First-principles data

PBEsol predicts that O2 Si1 (Ia-3d, no. 230) (+0.75% equibiaxial strain in (111)) has an elastic strain energy of 0.792 meV per atom and an average in-plane normal stress (+ tensile, − compressive) of 1.020 GPa. r²SCANh predicts that Al1 As3 In3 N1 (P3m1, no. 156) (+1.2% equibiaxial strain in (0001)) has a theoretical minimum direct band gap of 0.239 eV. EAM (force field) gives the Ta-W compound Ta7W (C2/m, no. 12) ([010]–[001] shear strain: +4.5%) an elastic strain energy of 10.30 meV per atom and a shear stress τ of 4.160 GPa. HSE06 predicts that cubic CaSiO3 perovskite (Pm-3m, no. 221) (-2.25% biaxial strain in (001), no Poisson relaxation) has an avg. NN distance r_NN of 1.897 Å, a shortest Ca–X distance (X in the first shell) of 2.467 Å and a first-shell Ca bond distance (max.) of 2.496 Å. r²SCAN gives ordered Cd0.75Hg0.25S0.5Te0.5 (R3m, no. 160) (remark: doubtful: differences from other cells or methods may come from unequal k-meshes, smearings or other settings) a bulk modulus B_0 of 48 GPa. PBEsol gives CoPtAg2Al4 (P4mm) a density of 8.338 g/cc, an avg. NN distance r_NN of 2.620 Å, a lattice constant a of 2.922 Å, a c of 13.47 Å and a mean bond length between the Ag site and its 8 nearest neighbours of 2.786 Å. PBEsol predicts that barium gallium niobium oxide (Ba2GaNbO6) (P4/mmm, no. 123) has a G_Hill of 99.21 GPa, a polycrystalline Young's modulus (Hill) of 246.6 GPa, a second-order elastic constant C11 of 313.6 GPa, a second-order elastic constant C12 of 103.0 GPa and a second-order elastic constant C13 of 100.1 GPa. PBEsol predicts that ordered Na0.25Li0.75NbO3 (Im-3m, no. 229) has an E_form of -2.5 eV atom⁻¹. r²SCAN+rVV10 predicts that the Ta-Ni compound TaNi2 (Fd-3m, no. 227) has a DOS within ~0.2 eV of E_F of 1.373 states/eV per atom. r²SCAN gives barium tin fluoride (BaSnF6) (Fm-3m, no. 225) (-1.6% equibiaxial strain in (111)) an atomic volume of 24 Å^3/atom. PBEsol gives CsHgGaF6 (P312) a theoretical energy band gap of 3.3 eV. PBEsol predicts that silver palladium oxide (Ag2PdO2) (Immm, no. 71) (-2% equibiaxial strain in (010)) has a lowest zone-center optical phonon frequency (negative if imaginary) of 27.63 1/cm. PBEsol gives double perovskite Ba2CdWO6 a density of 7.700 g/cc, an avg. NN distance r_NN of 2.155 Å, a lattice constant a of 8.317 Å and a mean bond length between the W site and its 6 nearest neighbours of 1.917 Å. r²SCAN predicts that C1 Mn1 N2 (P63/mmc, no. 194) (remark: not the ground state) has a G_Hill of 29.67 GPa, a polycrystalline Young's modulus (Hill) of 81.45 GPa, a second-order elastic constant C11 of 138.4 GPa, a second-order elastic constant C12 of 57.42 GPa, a second-order elastic constant C13 of 78.41 GPa and a second-order elastic constant C33 of 341.9 GPa. r²SCAN predicts that A15 Cr3Ir (+3% biaxial strain in (001), no Poisson relaxation) has a DOS within ~0.2 eV of E_F of 1.557 states/eV per atom, an elastic strain energy of 43.41 meV per atom and an average in-plane normal stress (+ tensile, − compressive) of 17.49 GPa. MACE-MPA-0 (machine-learned potential) gives ordered Cs0.5Rb0.5Li2As (Pmm2, no. 25) an atomic volume of 27 Å^3/atom. PBEsol predicts that ordered In0.5Ga0.5BN2 (P3m1, no. 156) (remark: doubtful) has an average high-frequency dielectric constant of 7.509 and a polarization-averaged long-wavelength refractive index of 2.740. AM05 predicts that CoPt6Sn (P4/mmm) has a magnetic moment per atom of 0.4 Bohr magnetons per atom. HSE06 predicts that CaCuAs (P-6m2) has an E_form of -0.9 eV atom⁻¹. rSCAN predicts that ordered MgCuP0.5As0.5 (P-6m2, no. 187) has a DOS within ~0.2 eV of E_F of 0.078 states/eV per atom. PBEsol gives the Mg-Ag-Cd compound Mg5Ag6Cd (Immm, no. 71) (remark: without LO-TO splitting) a highest phonon wavenumber at q = 0 (without LO–TO splitting) of 257 1/cm. PBEsol+DMFT gives VSn2PtS8 (P2/m) a largest paramagnetic-state d-shell local moment at long times of 1.023 μ_B, a max. d-shell μ_inst of 1.934 μ_B and a m*/m_band of 2.094. TM predicts that ordered Sn0.5Ge0.5S0.5Te0.5 (Pm, no. 6) (+1.5% [010] uniaxial strain) has a theoretical minimum direct band gap of 0.679 eV. B3PW91 predicts that MgBi2O6 (P42/mnm) (-1.5% uniaxial strain along [110]) has a theoretical energy band gap of 1.3 eV. When unstrained MgBi2O6 (P42/mnm) is measured, the optical gap is 1.8 eV (diffuse reflectance). r²SCAN predicts that copper titanium antimonide (CuTi2Sb3) (P-4m2, no. 115) (keeping the CuTa2Sb3 lattice) has a DOS within ~0.2 eV of E_F of 0.737 states/eV per atom, a G_Hill of 56.71 GPa, a polycrystalline Young's modulus (Hill) of 143.5 GPa, a second-order elastic constant C11 of 171.1 GPa, a second-order elastic constant C12 of 85.88 GPa and a second-order elastic constant C13 of 59.55 GPa. r²SCAN predicts that the Zr-Ir-Cu-Al compound ZrIrCuAl (P-43m, no. 215) (remark: doubtful: two programs disagree under PBEsol) has a real part of the complex refractive index at 589 nm of 3.171. r²SCAN+D3(BJ) predicts that Ti4O4TeS3 (I4mm) (on the lattice of Zr4O4TeS3) has a hole eff. mass (directional harmonic avg.) of 0.836 m0 and a median optical transition energy of 2.539 eV. PBEsol predicts that Be2 S3 Te2 Zn3 (R3m, no. 160) ([0001]–[1-100] shear strain: +1.8%) has a CBM effective mass of 0.20 m0. HSE06 predicts that strontium magnesium telluride (Sr2MgTe3) (P-3m1, no. 164) (P-3m1 ordering, 17% unlike pairs) has an atomic volume of 33 Å^3/atom. PBEsol predicts that Ag6 O7 Si2 (P2/c, no. 13) (+3% [010] uniaxial strain) has an optical absorption threshold at 10 per micron of 1.726 eV, a reflectance (589 nm) of 21.85 %, a real part of the complex refractive index at 589 nm of 2.591, an imaginary part of the refractive index at 589 nm of 0.604, a real part of the complex refractive index at 193 nm of 1.876 and an imaginary part of the refractive index at 193 nm of 1.000. r²SCAN gives AgInSe2 (P42/m) (-0.5% uniaxial strain along [100]) (remark: doubtful) a hole eff. mass (directional harmonic avg.) of 0.829 m0. r²SCAN-L gives rubidium magnesium manganese fluoride (Rb2MgMnF6) (Fm-3m, no. 225) (AFM stacking of FM (001) layers) a magnetic moment per atom of 0.0 Bohr magnetons per atom.